Q: What does HSE06 on r2SCAN geometries give for an O atom (bonded to 3 In and 1 Zn; to 2 In and 2 Zn without the defect; 3.17 Å from the defect) at an O vacancy (charge +2; the missing O was bonded to 3 In and 1 Zn; nearest metals In at 2.0 Å, Zn at 2.3 Å, In at 2.4 Å, In at 2.7 Å and In at 3.5 Å) in indium zinc oxide (amorphous, 1 In per 3 Zn) (remark: such values missed their lab check; a learned potential made the glass; includes a lasting rearrangement of the glass; the sign means little, as η is near 1)?
A: The ¹⁷O quadrupolar coupling constant C_Q is -3.26 MHz.

Q: What does harmonic transition-state theory on optB88-vdW//rev-vdW-DF2 give for CH3OH* → CH3* + OH* on CH2CHCHCH2/Ru(0001) (CH2CHCHCH2 precoverage = 2.0 nm⁻²) (supercell area of 1.02 nm²) (remark: the same calculation in rev-vdW-DF2 missed its lab check on clean surfaces' barriers; a structure isn't fully relaxed; a lower path, on which other bonds change too, may exist)?
A: The 200 °C forward rate constant, log10(k/s⁻¹) is 3.2, the 300 °C forward rate constant, log10(k/s⁻¹) is 5.3, the 400 °C forward rate constant, log10(k/s⁻¹) is 6.8, the log10 of the reverse rate constant in s⁻¹ at 300 °C, per site at unit coverages is -2.2 and the log10 of the reactive sticking probability at 300 °C, assuming no blocking by the layer is -6.0.

Task: estimate the r2SCAN ΔSCF on r2SCAN+rVV10 geometries result for an O atom (bonded to H and C, and to Hf of the surface; donating an H bond to O) of intact adsorbed iPrOH on HfO2(001) (monoclinic, clean surface) (at a coverage of 0.95/nm²) (remark: its lab check passed, but had no case like this; the surface is metastable, as it has a lower form; at best metastable, as a reacted form is lower; a bond of the surface opens).
Answer: BE(O 1s) relative to E_vac of the surface prior to adsorption (single-line experimental calibration) 538.86 eV, ΔEB(O 1s) relative to the substrate line 2.81 eV, O 1s CLS in the initial-state approximation, relative to the substrate peak 1.85 eV and O 1s core-level shift from the substrate line (final-state part only) 0.96 eV

Task: estimate the DD-r2SCAN result for a C-on-Si antisite neighboring Al on the Si site (C_Si–Al_Si) in 3C-carborundum (most stable configuration of each charge state) (remark: not checked against measurements).
Answer: (0/+) donor level above the valence band 0.13 eV, pressure coefficient of the (+1/0) transition level relative to the valence band maximum -20 meV/GPa and d(EC − ET)/dp, +1/0 level 18 meV/GPa

Q: What does PBEsol ΔSCF on r2SCAN+rVV10 geometries give for an Al atom (in CH3AlClO3; bonded to C and Cl, and to 3 O of the surface) of the adsorbed product of the step O-AlMeCl* + O3 → O-AlCl(CH2-OOOH)* (earlier: AlMe2Cl monomer binds at O-H and loses Me as CH4) on hydroxylated α-Al2O3(0001) surface with 15.3 bridging OH groups per nm² (at a coverage of 0.73/nm²) (remark: its lab check passed, but had no case like this; its calibration, in a metal, may not carry over; the product may have lower forms)?
A: The BE(Al 2p3/2) relative to E_vac of the surface prior to adsorption (single-line experimental calibration) is 77.82 eV.

Task: estimate the harmonic transition-state theory on RPBE//rev-vdW-DF2 result for ZrF4* → ZrF3* + F* on Si-terminated ZrSi2(021) (c < a < b) (remark: an earlier saddle may be higher; only an estimate, as no saddle converged).
Answer: log10 of the reverse rate constant in s⁻¹ at 300 °C, per site at unit coverages 9.9 and log10 of the reactive sticking coefficient at 300 °C -5.8

Task: estimate the LAK on r2SCAN geometries result for an H atom (of a hydroxyl; nearest O at 1.038 and 1.48 Å; its O has Ga at 1.90 Å (which has 4 O), In at 2.22 Å (6 O), In at 2.47 Å (6 O)) at interstitial H (charge -1; as a hydroxyl; nearest metals Ga at 2.3 Å, Ga at 2.4 Å, In at 2.8 Å, In at 2.8 Å and Zn at 2.9 Å) in amorphous In-Ga-Zn oxide (In:Ga:Zn = 1:1:2) (remark: such values missed their lab check, which had only other elements; a learned potential made the glass; it may ionize in a larger cell; metals trap two of the electrons, and in HSE06 such forms are almost never as stable as charge +1; includes a lasting rearrangement of the glass).
Answer: ²H quadrupole coupling constant C_Q 0.113 MHz and asymmetry parameter of the nuclear quadrupole interaction 0.25

Q: What does PBEsol on r2SCAN+rVV10 geometries give for a short-circuited V(001)/PbZr0.5Ti0.5O3(001)/V(001) capacitor with a tetragonal P4mm film (17 cation planes thick, ending in (Zr,Ti)O2, ordered alloy, bcc V strained to fit the film, abrupt single-domain model) (remark: the same calculation in HSE06 missed its lab check; the electrode is strained by up to 5.3%; carriers spilled into the film in r2SCAN+rVV10, so barriers and fields reflect a pinned band edge, not the interface; electrons in the film probably pin an interface's barrier)?
A: The electron barrier Φe at the interface with negative bound polarization charge is 0.05 eV, the electron injection barrier at the electrode to which the polarization points is -0.18 eV, the hole Schottky barrier height with polarization pointing away from the interface is 2.34 eV and the hole Schottky barrier height with polarization pointing toward the interface is 2.57 eV.

Q: What does optB88-vdW//rev-vdW-DF2 give for an adlayer of OH on Al/Cu-terminated θ-CuAl2(101) (1.41 nm² cell) (remark: not checked against measurements; the surface itself rearranges; at best metastable in rev-vdW-DF2; may be far too high, as forms that rebuild the surface were set aside)?
A: The E_f per adsorbate at 12.1 nm⁻² (average, referenced to H2O(g) and H2(g)) is -1.40 eV.

Q: What does HSE06 give for Zn on the Ga site neighboring Li on the Ga site (Zn_Ga–Li_Ga) in wurtzite gallium mononitride [P6_3mc] (total magnetic moment 2 μB for q = -1 and 1 μB for q = -2) (remark: the pair isn't bound at some charges)?
A: The configuration coordinate displacement ΔQ for the -1/-2 transition is 1.80 amu^½ Å and the max. atomic displacement, -1/-2 is 0.18 Å.

Q: What does ωB97X-D3(BJ) give for the vapor-phase conversion of Ir(CH2CHCH2)(CO)3 into IrH(CH2CHCH2)(SiHCl2)(CO)3 via SiH2Cl2 oxidative addition?
A: The 298 K reaction entropy at 1 bar is -166.2 J/(mol K) and the zero-point energy correction to the reaction enthalpy is 4.2 kJ mol⁻¹.

Task: estimate the LAK on r2SCAN geometries result for a Ga atom (bonded to 4 O and 1 H; to 5 O without the defect; 2.02 Å from the defect) at an O vacancy holding one H (charge +1; as H on metal; the missing O was bonded to 3 Ga; nearest metals Ga at 1.9 Å, Ga at 2.0 Å, Ga at 2.1 Å, Ga at 3.0 Å and Ga at 3.5 Å) in gallium zinc oxide (amorphous, 5 Ga per 1 Zn) (remark: such values missed their lab check; a learned potential made the glass).
Answer: C_Q(⁷¹Ga) -21.1 MHz

Q: What does r2SCAN give for I diffusing interstitially in titanium trialuminide [I4/mmm] (minimum-energy state with I replacing and expelling an Al atom, at the highest saddle for diffusion within the (001) plane, 5 Al and 3 Ti around I, displaced host Al)?
A: The lower I vibrational frequency ħω normal to the jump path in a rigid host lattice is 20 meV and the energy ħω of the higher of the two I modes transverse to the diffusion path (frozen lattice) is 20 meV.

Q: What does r2SCAN give for a Zn atom (bonded to 5 O; 3.21 Å from the defect) at an O vacancy holding two H (charge 0; as two H on metals; the missing O was bonded to 2 In and 1 Zn; nearest metals Zn at 1.9 Å, In at 2.2 Å, In at 2.4 Å, Zn at 3.2 Å and In at 3.4 Å) in indium zinc oxide (amorphous, 5 In per 1 Zn) (remark: not checked against measurements; a learned potential made the glass; the structure isn't a minimum in HSE06; with the core hole its sign may differ)?
A: The initial-state Zn 1s core-level shift (CLS) from the mean Zn binding energy in the defect-free film is -0.03 eV and the initial-state chemical shift of the Zn 1s XPS binding energy from the same atom's defect-free value is 0.16 eV.

Task: estimate the LAK on r2SCAN geometries result for an O atom (bonded to 2 In and 2 Ga; 3.63 Å from the defect) at an O vacancy (charge +2; the missing O was bonded to 2 In, 1 Ga and 1 Zn; nearest metals In at 2.3 Å, In at 2.5 Å, Ga at 2.5 Å, Zn at 2.5 Å and In at 3.3 Å) in amorphous multicomponent oxide with In, Ga and Zn cations in a mole ratio of 1:2:1 (remark: such values missed their lab check; a learned potential made the glass).
Answer: ¹⁷O quadrupolar coupling constant C_Q 1.99 MHz

Task: estimate the optB88-vdW//rev-vdW-DF2 result for CH3C(O)O(a) → CH2C(O)O(a) + H(a) on the Ir(100) facet (remark: not checked against measurements).
Answer: ΔrE for separately adsorbed species 0.02 eV

Task: estimate the PBEsol on r2SCAN+rVV10 geometries result for a shorted capacitor of tetragonal (P42/nmc) HfO2 (100) between O-ended IrO2(100) electrodes (8 cation planes thick, clamped to the polar phase's lattice, pseudocubic indices, fourfold axis in the plane along the polar phase's long axis, rutile IrO2 strained to fit the film, abrupt single-domain model) (remark: not checked against measurements; the electrode is strained by up to 5.1%; the film didn't stay uniform, so its phase and any polarization are only the starting ones; an electrode reconstructed; the reference film became distorted at an interface).
Answer: excess energy over the otherwise identical capacitor with a polar film -7 meV per formula unit

Q: What does PBEsol give for the band of the O-H stretch of hydrogen-bonded OH bonded to Si (the higher in wavenumber of 2 such; one mode per cell) at the reacting site before the step Ge-O-H* + Hf(NMe2)4 → Ge-O-Hf(NMe2)3* + HNMe2 (earlier: GeCl4 binds at O-H and loses Cl as HCl, then H2O replaces the grafted group's Cl with OH, releasing HCl (three times)) on (101)-oriented alpha-cristobalite SiO2 with 4.9 Q3 Si-OH surface sites per nm² (1.6 nm² surface cell) (remark: not checked against measurements)?
A: The IR intensity per cell with the field normal to the surface is 320 km/mol.

Task: estimate the r2SCAN result for (Zn, Si) co-doped layered hexagonal GaN with 8.33% Zn and 8.33% Si on the cation sites, layers held flat (in-plane lattice fixed to that of wurtzite (0001) at -2% biaxial strain, one Ga40Zn4Si4N48 special quasirandom structure) (remark: not checked against measurements).
Answer: energy relative to the wz film 634.6 meV per formula unit

Task: estimate the PBEsol ΔSCF on r2SCAN+rVV10 geometries result for a C atom (in C10H24N3W; bonded to 3 H and C; one of 6 alike) of reacted W(NtBu)2(NMe2)2 (split into C10H24N3W (on Al and N) and C2H6N (on Al)) on bare (10-10) face of AlN (at a coverage of 0.59/nm²) (remark: its lab check passed, but had no case like this; other products may be lower).
Answer: BE(C 1s) relative to E_vac of the surface prior to adsorption (single-line experimental calibration) 290.03 eV

Q: What does PBEsol on r2SCAN geometries give for an Zn atom occupying an Ni site in amorphous Ni50Ta50 (arithmetic mean over sites) (remark: the same calculation in r2SCAN missed its lab check; a learned potential made the glass; only 2 sites gave a value; sites were chosen for an easy hop of the host's atom)?
A: The vacancy-assisted diffusion activation energy measured from the Ni self-diffusion value (difference of migration barriers, less the binding to the vacancy) is 0.01 eV.

Q: What does r2SCAN on HSE06 geometries give for Ag on C's site in C [Fd-3m] (charge 0, spin 3/2, about Td symmetry)?
A: The total net spin on silver atoms is 0.51 electrons and the total net spin on carbon atoms is 2.49 electrons.

Q: What does r2SCAN give for an O vacancy with added NH near the interface of SiO2 on Si0.5Ge0.5(001) strained to Si (0.3 Å deep in Si0.5Ge0.5, measured from interface 1) (remark: one site in one model; one charge is only metastable; the passivant doesn't stay bonded at the defect; its rebonding leaves an atom further out short of a bond; the same calculation in HSE06 missed its lab check)?
A: The energy of the 0/-1 transition level relative to the valence-band edge of Si0.5Ge0.5 is 2.95 eV and the energy of the 0/-2 transition level relative to the valence-band edge of Si0.5Ge0.5 is 1.65 eV.

Task: estimate the TASK on r2SCAN geometries result for BAs (F-43m) with Te on 6.25% of the As sites (2.3×10²¹ cm⁻³) (periodic array of neutral dopants, at the undoped r2SCAN lattice, no spin-orbit coupling) (remark: not checked against measurements).
Answer: Fermi level relative to the conduction band minimum in the rigid-band model of the undoped host with the same number of electrons 0.464 eV and g(EF) of the undoped host in the rigid-band model at equal electron concentration 8.9e+21 per eV per cm³

Q: What does PBEsol on HSE06 geometries give for Nb on the Zr site neighboring Ge on the Zr site (Nb_Zr–Ge_Zr) in monoclinic zirconium(IV) oxide (charge 0, spin 1/2, about C1 symmetry, nucleus: Ge with 3 O at 1.84 to 1.86 Å, part of the defect and with the most spin) (remark: this charge is never the stable one; the isotropic part lacks core polarization)?
A: The ⁷³Ge Fermi contact hyperfine interaction is -925 MHz and the b(⁷³Ge) (hyperfine tensor with A∥ = a + 2b) is -12.8 MHz.

Q: What does r2SCAN with half a core hole give for an O atom (neighbours Ga at 1.89 Å (which has 4 O), Zn at 2.00 Å (4 O), Zn at 2.04 Å (3 O), Zn at 2.11 Å (5 O); 2.8 Å from the defect) at an O vacancy (charge +2; the missing O was bonded to 1 Ga and 3 Zn; nearest metals Zn at 2.1 Å, Zn at 2.3 Å, Zn at 2.5 Å, Ga at 3.1 Å and Zn at 3.3 Å) in gallium zinc oxide (amorphous, 1 Ga per 2 Zn) (remark: such values missed their lab check; a learned potential made the glass; includes a lasting rearrangement of the glass)?
A: The O K-edge absorption onset shift relative to the same atom without the defect is 0.03 eV and the change in oxygen K-edge X-ray absorption centroid energy from that of the same atom without the defect is 0.32 eV.

Task: estimate the HSE06 result for In-vacancy defect near the interface between Al2O3 and In0.5Ga0.5As(110) (2.6 Å into the In0.5Ga0.5As from interface 2, the lower (110) face of In0.5Ga0.5As against Al2O3, at a site bonded to 4 As, Fermi level at the VBM of In0.5Ga0.5As, against tetragonal In) (remark: one site in one model; includes a wider rearrangement of the stack; a hybrid's energy for a metal is a doubtful reference; not checked against measurements).
Answer: formation energy (q = 0) 2.45 eV

Q: What does r2SCAN+rVV10 give for the reaction CH3(g) + H* → CH4(g) (abstraction by a radical) at a surface Ge atom on hydrogen-terminated Ge(110) surface (1.36 nm² supercell)?
A: The ΔZPE_ads before reaction is 0.03 eV and the zero-point vibrational contribution to the energy of reaction, from isolated reactants to isolated products is 0.20 eV.

Q: What does rev-vdW-DF2 give for (CH3)2NNH2 on EtCp-precovered Rh(111) (1.9 EtCp/nm²) (supercell area of 1.57 nm²) (remark: this method missed its lab check on clean surfaces)?
A: The E_ads (negative if bound) is -1.18 eV.

Q: What does PBEsol + Kubo-Greenwood give for a random distribution of V on the Ni sublattice of nickel monosilicide [Pnma] (defects on 12.0 out of 100 sites in the crystal or 24% of nickel positions, ferromagnetic start, no atomic motion, orientational average, majority and minority spins conducting in parallel) (remark: spin mixing could raise it; a cell changed shape, which a film might not allow)?
A: The residual (zero-temperature) resistivity is 205 uOhm cm and the ratio of residual resistivity ρ0 to defect content is 17 μΩ cm per % of sites.

Q: What does DD-PBE0 on HSE06 geometries give for Ge on Si's site next to interstitial Cu in diamond cubic Si [Fd-3m] (charge 0, spin 1/2, about C2v symmetry, nucleus: Si with 3 Si at 2.35 to 2.38 Å, 1 Ge at 2.44 Å and 1 Cu at 2.45 Å, 2.45 Å from the atom with the most spin, mean of 2 alike) (remark: probably depends on the cell's size; the isotropic part lacks core polarization)?
A: The isotropic part of the ²⁹Si hyperfine tensor is -25.5 MHz and the silicon-29 dipolar hyperfine coupling constant (A∥ − A_iso)/2 is 0.23 MHz.

Task: estimate the r2SCAN result for cubic SrTiO3 (Pm-3m) with Nb at 6.25% of the Ti positions and a dopant density of 1.0 × 10²¹ /cm³ (periodic neutral impurities, r2SCAN lattice of the undoped host) (remark: not checked against measurements; forms that distort the whole host were lower).
Answer: Δ(EF − E_CBM) on switching on spin-orbit coupling for the pristine host in the rigid-band approximation (RBA) at the same n-type carrier density 0.010 eV